DFT results

m-hafnium oxide, vacancy–Ti complex (VO–TiHf), charge 0, spin 1, on the O site with 3 Hf at a mean 2.08 Å, about C1 symmetry, nucleus: Hf with 6 O at 2.03 to 2.16 Å, 4.08 Å from the atom with the most spin by hybrid DFT (HSE06) (remark: hardly checked against measurements for such a metal; the isotropic part lacks core polarization) → isotropic ¹⁷⁷Hf hyperfine coupling a 39.8 MHz, axial ¹⁷⁷Hf hyperfine coupling b (A∥ = a + 2b) 3.51 MHz